First-principles data

Within hybrid DFT (HSE06), rhombohedral HfLa$_{2}$CaO$_{6}$ in R3 is found to have a calculated least direct gap of 6.23 eV, a density of 6.60 g/cm³ and an energy above competing phases of 27 meV/atom.

Within hybrid DFT (HSE06), monoclinic BeNaAsO$_{4}$ in Cc is found to have a calculated least direct gap of 6.34 eV.

Experimentally, Ga2BaGeSe6 (R3) has a band gap of 2.81 eV. Experimentally, Ga2BaGeSe6 (trigonal, R3) has a density of 5.201 g/cm³ (X-ray density). Within HSEsol, trigonal Ga$_{2}$BaGeSe$_{6}$ in P3 (treated as non-magnetic) is found to have a calculated least direct gap of 2.34 eV and a density of 5.23 g/cm³.

Within DFT (PBE), cubic RbSbCl$_{6}$ in F$\bar{4}$3m is found to have a calculated least direct gap of 1.58 eV.

tetragonal Mn$_{4}$RbAs$_{3}$ in P4/mmm was studied in r2SCAN+rVV10, where its calculated least direct gap equals 0.62 eV.

tetragonal Lu$_{2}$SeF$_{4}$ in P4$_{2}$/mnm was studied in r2SCANh, where its calculated least direct gap equals 4.27 eV, its density equals 8.96 g/cm³ and its energy above competing phases equals 95 meV/atom.

Experiment gives TaLuO4 (phase not stated) a density of 9.75 g/cm³. orthorhombic TaLuO$_{4}$ in P2$_{1}$2$_{1}$2 was studied in hybrid DFT (HSE06), where its calculated least direct gap equals 4.87 eV, its density equals 9.25 g/cm³ and its energy above competing phases equals 87 meV/atom.

hexagonal ZnKP in P6$_{3}$/mmc was studied in hybrid DFT (HSE06), where its calculated least direct gap equals 1.62 eV, its density equals 3.04 g/cm³ and its energy above competing phases equals -92 meV/atom.

Within HSE06+D3, monoclinic ordered CuHgSeI$_{0.5}$Br$_{0.5}$ in P2$_{1}$ is found to have a calculated least direct gap of 1.75 eV, a density of 7.18 g/cm³ and an energy above competing phases of 20 meV/atom.

Within hybrid DFT (HSE06), PbGe4O9 in C2 is found to have a calculated least direct gap of 5.40 eV.

trigonal Tl$_{2}$LiO$_{2}$F$_{3}$ in P$\bar{3}$m1 was studied in hybrid DFT (HSE06), where its calculated least direct gap equals 1.66 eV.

Within hybrid DFT (HSE06), trigonal Sc$_{2}$HgLi$_{2}$Te$_{5}$ in P3m1 is found to have a calculated least direct gap of 1.68 eV.